Simulation summary

When Ti6IrBi (#200) is calculated with HISS, the average volume per atom is 17 Å3/atom.